Task: estimate the r²SCAN+rVV10 result for B0.57Si0.43O1.715 glass (remark: a learned potential made the glass).
Answer: harmonic heat capacity (100 K) 0.306 J/(g K), harmonic heat capacity (150 K) 0.455 J/(g K), harmonic heat capacity (200 K) 0.587 J/(g K), harmonic heat capacity (250 K) 0.704 J/(g K), harmonic heat capacity (300 K) 0.805 J/(g K) and harmonic heat capacity (400 K) 0.970 J/(g K)

Task: estimate the r2SCAN result for amorphous W37Mo26Fe20Si17 (remark: a learned potential made the glass; some cells are partly ordered).
Answer: harmonic heat capacity (500 K) 0.222 J/(g K) and harmonic heat capacity (600 K) 0.224 J/(g K)

Task: estimate the r²SCAN+rVV10 result for Zr0.66Hf0.34O2 glass (remark: a learned potential made the glass).
Answer: harmonic heat capacity (100 K) 0.145 J/(g K), harmonic heat capacity (150 K) 0.226 J/(g K), harmonic heat capacity (200 K) 0.290 J/(g K), harmonic heat capacity (250 K) 0.337 J/(g K), harmonic heat capacity (300 K) 0.371 J/(g K) and harmonic heat capacity (400 K) 0.414 J/(g K)

Task: estimate the r²SCAN+rVV10 result for Al0.8Mg0.14Zr0.06O1.46 glass (remark: a learned potential made the glass).
Answer: harmonic heat capacity (500 K) 0.960 J/(g K) and harmonic heat capacity (600 K) 1.01 J/(g K)

Q: What does r²SCAN+rVV10 give for amorphous Ga41In32Zn27 oxide (remark: a learned potential made the glass)?
A: The harmonic heat capacity (500 K) is 0.507 J/(g K) and the harmonic heat capacity (600 K) is 0.522 J/(g K).

Q: What does r²SCAN+rVV10 give for Al0.82Y0.18O1.5 glass (remark: a learned potential made the glass)?
A: The harmonic heat capacity (100 K) is 0.211 J/(g K), the harmonic heat capacity (150 K) is 0.358 J/(g K), the harmonic heat capacity (200 K) is 0.486 J/(g K), the harmonic heat capacity (250 K) is 0.590 J/(g K), the harmonic heat capacity (300 K) is 0.671 J/(g K) and the harmonic heat capacity (400 K) is 0.782 J/(g K).

Task: estimate the r²SCAN+rVV10 result for Hf0.81Al0.19O1.905 glass (remark: a learned potential made the glass).
Answer: harmonic heat capacity (500 K) 0.354 J/(g K) and harmonic heat capacity (600 K) 0.367 J/(g K)

Q: What does r²SCAN+rVV10 give for Al0.55Si0.45OxNy glass (N/(N+O) = 0.3) (remark: a learned potential made the glass)?
A: The harmonic heat capacity (100 K) is 0.215 J/(g K), the harmonic heat capacity (150 K) is 0.379 J/(g K), the harmonic heat capacity (200 K) is 0.524 J/(g K), the harmonic heat capacity (250 K) is 0.647 J/(g K), the harmonic heat capacity (300 K) is 0.748 J/(g K) and the harmonic heat capacity (400 K) is 0.894 J/(g K).

Q: What does r2SCAN give for amorphous Fe40B35Co25 (remark: a learned potential made the glass)?
A: The harmonic heat capacity (100 K) is 0.220 J/(g K), the harmonic heat capacity (150 K) is 0.330 J/(g K), the harmonic heat capacity (200 K) is 0.405 J/(g K), the harmonic heat capacity (250 K) is 0.456 J/(g K), the harmonic heat capacity (300 K) is 0.491 J/(g K) and the harmonic heat capacity (400 K) is 0.535 J/(g K).

Task: estimate the r2SCAN result for amorphous W68Al14B12Zr6 (remark: a learned potential made the glass).
Answer: harmonic heat capacity (500 K) 0.176 J/(g K) and harmonic heat capacity (600 K) 0.178 J/(g K)

Q: What does r²SCAN+rVV10 give for amorphous Al76Ta24 oxide (remark: a learned potential made the glass)?
A: The harmonic heat capacity (100 K) is 0.165 J/(g K), the harmonic heat capacity (150 K) is 0.272 J/(g K), the harmonic heat capacity (200 K) is 0.365 J/(g K), the harmonic heat capacity (250 K) is 0.440 J/(g K), the harmonic heat capacity (300 K) is 0.498 J/(g K) and the harmonic heat capacity (400 K) is 0.579 J/(g K).

Q: What does r²SCAN+rVV10 give for C0.56Si0.44 glass (density 2.352 g/cm³) (remark: a learned potential made the glass)?
A: The harmonic heat capacity (500 K) is 1.04 J/(g K) and the harmonic heat capacity (600 K) is 1.11 J/(g K).

Task: estimate the r²SCAN+rVV10 result for Si–C–N–H glass (43 at.% Si, 9 at.% C, 27 at.% N and 21 at.% H, density 2.401 g/cm³) (remark: a learned potential made the glass).
Answer: harmonic heat capacity (100 K) 0.216 J/(g K), harmonic heat capacity (150 K) 0.383 J/(g K), harmonic heat capacity (200 K) 0.537 J/(g K), harmonic heat capacity (250 K) 0.672 J/(g K), harmonic heat capacity (300 K) 0.786 J/(g K) and harmonic heat capacity (400 K) 0.956 J/(g K)

Q: What does r²SCAN+rVV10 give for amorphous Si oxynitride with 77% N (remark: a learned potential made the glass)?
A: The harmonic heat capacity (100 K) is 0.169 J/(g K), the harmonic heat capacity (150 K) is 0.320 J/(g K), the harmonic heat capacity (200 K) is 0.460 J/(g K), the harmonic heat capacity (250 K) is 0.585 J/(g K), the harmonic heat capacity (300 K) is 0.690 J/(g K) and the harmonic heat capacity (400 K) is 0.850 J/(g K).

Q: What does r²SCAN+rVV10 give for Sn0.61Ge0.25In0.14O1.93 glass (remark: a learned potential made the glass)?
A: The harmonic heat capacity (100 K) is 0.163 J/(g K), the harmonic heat capacity (150 K) is 0.245 J/(g K), the harmonic heat capacity (200 K) is 0.309 J/(g K), the harmonic heat capacity (250 K) is 0.358 J/(g K), the harmonic heat capacity (300 K) is 0.395 J/(g K) and the harmonic heat capacity (400 K) is 0.443 J/(g K).

Q: What does r²SCAN+rVV10 give for Ga13Ge25Sb32Se30 glass (remark: a learned potential made the glass)?
A: The harmonic heat capacity (100 K) is 0.200 J/(g K), the harmonic heat capacity (150 K) is 0.236 J/(g K), the harmonic heat capacity (200 K) is 0.252 J/(g K), the harmonic heat capacity (250 K) is 0.261 J/(g K), the harmonic heat capacity (300 K) is 0.266 J/(g K) and the harmonic heat capacity (400 K) is 0.271 J/(g K).

Q: What does r2SCAN give for amorphous Mg60Ni21Al19 (remark: a learned potential made the glass)?
A: The harmonic heat capacity (100 K) is 0.416 J/(g K), the harmonic heat capacity (150 K) is 0.565 J/(g K), the harmonic heat capacity (200 K) is 0.643 J/(g K), the harmonic heat capacity (250 K) is 0.686 J/(g K), the harmonic heat capacity (300 K) is 0.712 J/(g K) and the harmonic heat capacity (400 K) is 0.740 J/(g K).

Q: What does r²SCAN+rVV10 give for Hf0.77Ta0.17Al0.06O2.055 glass (remark: a learned potential made the glass)?
A: The harmonic heat capacity (500 K) is 0.333 J/(g K) and the harmonic heat capacity (600 K) is 0.345 J/(g K).

Task: estimate the r²SCAN+rVV10 result for amorphous Al74Si26 oxynitride with 43% N (remark: a learned potential made the glass).
Answer: harmonic heat capacity (100 K) 0.205 J/(g K), harmonic heat capacity (150 K) 0.372 J/(g K), harmonic heat capacity (200 K) 0.523 J/(g K), harmonic heat capacity (250 K) 0.651 J/(g K), harmonic heat capacity (300 K) 0.754 J/(g K) and harmonic heat capacity (400 K) 0.902 J/(g K)

Task: estimate the r2SCAN result for glassy B24Fe67Si9 (remark: a learned potential made the glass).
Answer: harmonic heat capacity (500 K) 0.546 J/(g K) and harmonic heat capacity (600 K) 0.557 J/(g K)

Task: estimate the r²SCAN+rVV10 result for Al0.65Si0.13Hf0.12Sr0.1O1.575 glass (remark: a learned potential made the glass).
Answer: harmonic heat capacity (100 K) 0.197 J/(g K), harmonic heat capacity (150 K) 0.314 J/(g K), harmonic heat capacity (200 K) 0.414 J/(g K), harmonic heat capacity (250 K) 0.495 J/(g K), harmonic heat capacity (300 K) 0.559 J/(g K) and harmonic heat capacity (400 K) 0.648 J/(g K)

Task: estimate the r2SCAN result for glassy Al0.75W0.25 (remark: a learned potential made the glass; some cells are partly ordered).
Answer: harmonic heat capacity (100 K) 0.178 J/(g K), harmonic heat capacity (150 K) 0.251 J/(g K), harmonic heat capacity (200 K) 0.294 J/(g K), harmonic heat capacity (250 K) 0.320 J/(g K), harmonic heat capacity (300 K) 0.336 J/(g K) and harmonic heat capacity (400 K) 0.353 J/(g K)

Q: What does r²SCAN+rVV10 give for amorphous Ge46Si17Se37 (remark: a learned potential made the glass)?
A: The harmonic heat capacity (500 K) is 0.358 J/(g K) and the harmonic heat capacity (600 K) is 0.362 J/(g K).

Q: What does r²SCAN+rVV10 give for amorphous Ti47La20Al18Nb15 oxide (remark: a learned potential made the glass)?
A: The harmonic heat capacity (100 K) is 0.206 J/(g K), the harmonic heat capacity (150 K) is 0.320 J/(g K), the harmonic heat capacity (200 K) is 0.411 J/(g K), the harmonic heat capacity (250 K) is 0.480 J/(g K), the harmonic heat capacity (300 K) is 0.531 J/(g K) and the harmonic heat capacity (400 K) is 0.598 J/(g K).